Simulation summary

## reaction Ni(CH2CHCH2)(Cp)* → Ni(CH2CHCH2)* + (Cp)* on Al-terminated Ni2Al3(10-11)
harmonic transition-state theory on rev-vdW-DF2 results
remark: this method missed its lab check on barriers; DFT didn't follow the whole path
log10 of the forward rate constant in s⁻¹ (200 °C): 7.5
log10 of the forward rate constant in s⁻¹ (300 °C): 8.4
log10 of the forward rate constant in s⁻¹ (400 °C): 9.0
log10 of the backward rate constant in s⁻¹ (300 °C, per site at unit coverages): -16.2
log10 of the reaction probability per collision from the gas (300 °C): 0.0

## amorphous SiO2 with 4.1 OH groups per square nanometer, reaction O-H* + SiMe2(NMe2)2 → O-SiMe2(NMe2)* + HNMe2 (first ligand exchange), 1.45 nm² cell
RPBE//r2SCAN+rVV10 results
remark: r2SCAN+rVV10 missed its lab check on barriers; a higher saddle may lie on the way; one patch of a glass that a learned potential made; the saddle covers only a later part of the step
activation barrier (largest rise from a minimum to a saddle): 1.31 eV

## hydroxylated anatase TiO2(001), with 4.7 terminal OH per nm², surface Ti atom (bonded to 5 O, and to N of the adsorbate; 1.5 Å below the adsorbate-free surface's top heavy atom) beside intact adsorbed NEt3, coverage 0.78 per nm²
r2SCAN+rVV10 results
remark: the real surface's full reconstruction is left out; at best metastable, as a reacted form is lower
shortest bond length Ti-O: 1.82 Å
longest bond length Ti-O: 2.02 Å
bond length Ti-N (to the adsorbate): 2.52 Å

## P42/nmc tetragonal Hf0.25Zr0.75O2, Mg on 3.12% of cation sites, compensating O vacancies on 1.56% of O sites, stress-free, one quasi-random Zr24Hf7MgO63 cell
HSE06 on r2SCAN+rVV10 geometries results
remark: not checked against measurements
calculated band gap (counting any defect levels): 5.7 eV